Simulation summary

crystal  symmetry  functional  result
Sc6MoSb2  P-62m  r²SCAN  modulus of rigidity 47.3 GPa; Young modulus 118 GPa; Poisson's ratio (μ) 0.24; mass density 4.93 g/cm³; hydrostatic bulk modulus 76.2 GPa; elastic anisotropy index Aᵁ 0.20
Rb2FeCl4  I4/mmm  r²SCAN+U+rVV10  electron DOS mass mde 5.0 mₑ; NC (300 K) 2.8e+20 per cm³; CB1–CB2 separation within the CBM spin channel 0.01 eV; hole effective mass 5.4 mₑ; density-of-states mass md* for holes 6.6 mₑ; hole effective density of states (Nv) at room temperature 4.3e+20 per cm³
Sr2NiHfO6  Fm-3m  r²SCAN + spin-orbit coupling  SOC-induced split-off energy of the valence band 0.019 eV; valence-band spin splitting Δv 0.00 meV; spin-splitting parameter α of the valence band 0.00 eV Å; conduction-band spin splitting Δc 0.00 meV; spin-splitting parameter α of the conduction band 0.00 eV Å
NaPuF4  P4/mmm  r²SCAN+U  nearest-neighbour Pu–F distance 2.39 angstrom; nearest-neighbour Na–F distance 2.44 angstrom
PtCrRhO6  P-31c  r²SCAN  site-resolved magnetic moment (Pt) -0.06 Bohr magnetons; site-resolved magnetic moment (Cr) 1.87 Bohr magnetons; site-resolved magnetic moment (Rh) -0.38 Bohr magnetons; site-resolved magnetic moment (O) -0.12 Bohr magnetons
Rh8SnSb2  Immm  r²SCAN  average Bader charge of Rh -0.26 e; average Bader charge of Sn 0.90 e; average Bader charge of Sb 0.59 e
Na2PdNpO6  R-3  r²SCAN shifted to the HSE06 gap  theoretical offset of the absorption onset above the band gap 0.20 eV; photon energy at which the direct absorption coefficient reaches 10 μm⁻¹ 3.17 eV; α at 589 nm (direct transitions only) 0.00 per μm; ideal solar conversion efficiency of a 0.5 micron thick PV cell without phonon-assisted absorption 6.5 %
Au2ZnAl  C2/m  r²SCAN  volume per atom 15.8 A^3/atom
C24H20BrNO3  P1  r²SCAN + spin-orbit coupling  valence-band spin splitting Δv 0.00 meV; conduction-band spin splitting Δc 0.00 meV
infinite-layer SrCuO2  P4/mmm  r²SCAN  volume per atom 13.2 A^3/atom
CaMgMnF6  P-31c  r²SCAN+U  F-site Vzz 5.18 ×10²¹ V/m²; F-site field-gradient asymmetry parameter 0.75
Nb4CoRh5  P-1  r²SCAN  average volume of niobium atoms by Bader partitioning 13.2 Å³; average volume of cobalt atoms by Bader partitioning 12.9 Å³; average volume of rhodium atoms by Bader partitioning 16.8 Å³
FeIn2Te3Se  P1  r²SCAN+rVV10  Fe-site Vzz 14.0 ×10²¹ V/m²; Fe-site field-gradient asymmetry parameter 0.62; Se-site Vzz -18.3 ×10²¹ V/m²; Se-site field-gradient asymmetry parameter 0.53
Cs2Hg2CrBr4  I4/mmm  HSE  theoretical bandgap energy 2.22 eV
CsRbZnI4  P2_1/m  r²SCAN+rVV10  magnitude of the Rb quadrupole coupling constant 6.69 MHz; position of the highest-frequency peak in the rubidium NQR spectrum 3.79 MHz; Zn-site Vzz 0.81 ×10²¹ V/m²; Zn-site field-gradient asymmetry parameter 0.29; magnitude of the Zn quadrupole coupling constant 2.39 MHz; position of the highest-frequency peak in the zinc NQR spectrum 0.705 MHz
Fe6NiRh  Cmmm  r²SCAN  average Bader charge of Fe 0.21 e; average Bader charge of Ni -0.36 e; average Bader charge of Rh -0.89 e
BaMgAu2  R-3m  r²SCAN  Ba-site Vzz -8.35 ×10²¹ V/m²; Ba-site field-gradient asymmetry parameter 0.00; magnitude of the Ba quadrupole coupling constant 47.6 MHz; position of the highest-frequency peak in the barium NQR spectrum 23.8 MHz; Mg-site Vzz 2.54 ×10²¹ V/m²; Mg-site field-gradient asymmetry parameter 0.00
BaAuSn3  I4mm  r²SCAN  formation enthalpy -0.56 eV/atom
γ-NiB4O7  -  r²SCAN+U  volume per atom 7.6 A^3/atom
Co4Ga3Ge  R3  r²SCAN  cobalt 3d density of states at the Fermi energy per eV per cobalt atom 1.34; gallium 4s density of states at the Fermi energy per eV per gallium atom 0.033; gallium 4p density of states at the Fermi energy per eV per gallium atom 0.13; germanium 4s density of states at the Fermi energy per eV per germanium atom 0.031; germanium 4p density of states at the Fermi energy per eV per germanium atom 0.12
Ag2InGa2  C2/m  r²SCAN  volume per atom 20.4 A^3/atom
Ag2HgSiTe4  I-42m  r²SCAN+rVV10  in-plane (ab) electron effective mass 0.056 mₑ; electron effective mass along c 0.078 mₑ
C14H12BrNO  P-1  r²SCAN+rVV10  C24 0.1 GPa; C25 -0.9 GPa; C26 -1.0 GPa; C34 -5.1 GPa; C35 -5.5 GPa; C36 2.4 GPa
Zr2Mo3Cr  R-3m  r²SCAN  worst-axis ρ0λ 41.5 ×10⁻¹⁶ Ω m²